Calculated properties

With WC, we obtain for the (110) TiCrN₂ surface (P4/mmm, no. 123) (thickness t = 8.4 Å) a magnetic moment per atom of 0.67 μB per atom.

With DFT-PBE, we obtain for the (11-20) surface of NiFe (R-3m) (3.8 Å film) a magnetic moment per atom of 1.79 μB per atom.

Calculations on L10 MnGa (P4/mmm) with DFT-r2SCAN yield a magnetic moment per atom of 1.41 μB per atom.

Calculations on CoNi₂Fe (P4/mmm, no. 123) with DFT-r2SCAN yield a magnetic moment per atom of 1.51 μB per atom.

Calculations on the (110) MnCoPdNi surface (Pmm2, no. 25) (thickness t = 8.6 Å) with DFT-PBE yield a magnetic moment per atom of 1.64 μB per atom.

Calculations on Mn2AlAs (P21) with DFT-r2SCAN yield a magnetic moment per atom of 1.19 μB per atom.

With DFT-PBEsol, we obtain for the (010) surface of CoFe (Cmmm) (4.0 Å film) a magnetic moment per atom of 2.27 μB per atom.

Calculations on Ni₂ZnO₄ (I4₁/a, no. 88) with PBEsol+U yield a magnetic moment per atom of 0.29 μB per atom.

With DFT-PBEsol, we obtain for the (100) CoCu₂ surface (I4/mmm, no. 139) (thickness t = 3.7 Å) a magnetic moment per atom of 0.59 μB per atom.

Calculations on the (11-20) TaVN₂ surface (P-6m2, no. 187) (thickness t = 4.3 Å) with DFT-r2SCAN yield a magnetic moment per atom of 0.32 μB per atom.

With DFT-PBE, we obtain for a (100) film of NaFeAs (about 8 Å thick (on the ordered crystal's own axes), with Sn for the outermost As) a magnetic moment per atom of 0.60 μB per atom.

With DFT-PBE, we obtain for the (100) CdMnS₂ surface (Pmn2₁, no. 31) (thickness t = 8.2 Å) a magnetic moment per atom of 1.25 μB per atom.